Task: estimate the r2SCAN result for vanadium sulfide (VS₂) [No. 119].
Answer: E_f -0.99 eV/atom

Q: What does r2SCAN+U+rVV10 give for copper magnesium oxide (CuMg₂O₃) [No. 14]?
A: The E_f is -2.28 eV/atom.

Q: What does r2SCAN+rVV10 give for ordered Mg₀.₅Zn₀.₅S [No. 122]?
A: The crystal density is 3.06 g/cc, the E_hull (compound itself excluded from the hull) is 42 meV/atom and the cohesive energy is 3.71 eV/atom.

Task: estimate the r2SCAN result for zirconium rhenium nitride (ZrRe₃N₆) [No. 193].
Answer: crystal density 10.61 g/cc, E_hull (compound itself excluded from the hull) -69 meV/atom, cohesive energy 6.24 eV/atom and N(EF) 0.40 per eV per atom

Task: estimate the r2SCAN+D4 result for SbAsOSeS [No. 14].
Answer: computed energy band gap 2.31 eV

Task: estimate the r2SCAN+U result for a (112̄0)-oriented surface of calcium iron oxide (Ca₄Fe₁₄O₂₅) [No. 155] (remark: may be polar).
Answer: E_surf 1.23 J/m^2

Q: What does HSE06 give for rock-salt MgS [Fm-3m]?
A: The computed Eg (direct) is 4.86 eV.

Q: What does r2SCAN give for a (1 2 0)-oriented surface of nickel platinum germanide (NiPtGe₂) [No. 31] (spin polarisation off)?
A: The WF is 4.94 eV.